Simulation summary

With PBEsol, we obtain for Mg2Na2CTe (Pmm2, orthorhombic) a crystallographic density Dx of 2.711 g cm⁻³, an average nearest-neighbour interatomic distance of 2.503 angstrom, a length of lattice vector a of 4.161 angstrom, a cell parameter along the b axis of 4.708 angstrom, a c lattice constant of 7.322 angstrom and an average distance from the Mg site to the atoms in its nearest-neighbour shell of 2.125 angstrom.

With PBE, we obtain for Hg6SSe5 (Cm) a crystallographic density Dx of 7.470 g cm⁻³, an average nearest-neighbour interatomic distance of 2.676 angstrom, a length of lattice vector a of 16.29 angstrom, a cell parameter along the b axis of 4.403 angstrom, a c lattice constant of 10.49 angstrom and a lattice angle β of the conventional cell of 105.5 °.

With PBEsol, we obtain for the Li-Hg compound Li3Hg (Fm-3m, cubic) ((110) biaxial strain, ε = +1.6%) a crystallographic density Dx of 5.277 g cm⁻³, an average nearest-neighbour interatomic distance of 2.801 angstrom, a shortest bond length from Hg to its first coordination sphere of 2.804 angstrom, a longest Hg–X distance (X = first-shell neighbor) of 2.853 angstrom and a perpendicular strain ε⊥ along the (110) normal of -1.252 %.

With PBEsol, we obtain for PbSi3C2Ge2 (Cm, monoclinic) a crystallographic density Dx of 5.350 g cm⁻³, an average nearest-neighbour interatomic distance of 2.097 angstrom, a length of lattice vector a of 10.96 angstrom, a cell parameter along the b axis of 3.080 angstrom, a c lattice constant of 8.613 angstrom and a lattice angle β of the conventional cell of 100.4 °.

With PBE, we obtain for SbAlP2 (P-4m2, tetragonal) a crystallographic density Dx of 3.456 g cm⁻³, an average nearest-neighbour interatomic distance of 2.474 angstrom, a length of lattice vector a of 4.016 angstrom, a c lattice constant of 6.277 angstrom and an average Sb-site bond length (4 nearest neighbors) of 2.725 angstrom.

Calculations on Ni2SeO (P4/mmm, tetragonal) with PBEsol yield a crystallographic density Dx of 7.283 g cm⁻³, an average nearest-neighbour interatomic distance of 2.270 angstrom, a length of lattice vector a of 3.265 angstrom, a c lattice constant of 4.541 angstrom and an average Se-site bond length (6 nearest neighbors) of 2.296 angstrom.

With PBE, we obtain for Sr2SnTiO6 (strontium tin titanium oxide) (P4/mmm, tetragonal) a crystallographic density Dx of 5.582 g cm⁻³, an average nearest-neighbour interatomic distance of 2.154 angstrom, a length of lattice vector a of 5.681 angstrom, a c lattice constant of 4.035 angstrom and an average Sr-site bond length (12 nearest neighbors) of 2.845 angstrom.

With r2SCAN, we obtain for RuPd2Co3Si3 (ruthenium palladium cobalt silicide) (Amm2, orthorhombic) a crystallographic density Dx of 8.534 g cm⁻³, an average nearest-neighbour interatomic distance of 2.336 angstrom, a length of lattice vector a of 3.665 angstrom, a cell parameter along the b axis of 10.05 angstrom, a c lattice constant of 6.073 angstrom and an average Co-site bond length (12 nearest neighbors) of 2.584 angstrom.

Calculations on the Ni-Co-In-Bi compound Ni2CoInBi (P3m1, trigonal) with PBEsol yield a crystallographic density Dx of 9.725 g cm⁻³, an average nearest-neighbour interatomic distance of 2.467 angstrom, a length of lattice vector a of 4.007 angstrom, a c lattice constant of 6.141 angstrom and an average Co-site bond length (12 nearest neighbors) of 2.723 angstrom.

Calculations on KF (Fm-3m) with PBE yield a crystallographic density Dx of 2.434 g cm⁻³, an average nearest-neighbour interatomic distance of 2.706 angstrom, a length of lattice vector a of 5.412 angstrom and an average K-site bond length (6 nearest neighbors) of 2.706 angstrom. Measurements on KF (Fm-3m) find a density of 2.48 g/cm³ (carobbiite) and a = 5.34 Å (298 K, x-ray diffraction).

With PBE+D3(BJ), we obtain for ScB2As3 (P-3m1) (at 4.5 GPa) a crystallographic density Dx of 5.441 g cm⁻³, an average nearest-neighbour interatomic distance of 2.189 angstrom and an average distance from the Sc site to the atoms in its nearest-neighbour shell of 2.620 angstrom.

Calculations on SnZn3O4 (P3m1) with PBEsol yield a crystallographic density Dx of 5.945 g cm⁻³, an average nearest-neighbour interatomic distance of 2.008 angstrom, a length of lattice vector a of 3.278 angstrom, a c lattice constant of 11.37 angstrom and an average Sn-site bond length (4 nearest neighbors) of 2.316 angstrom.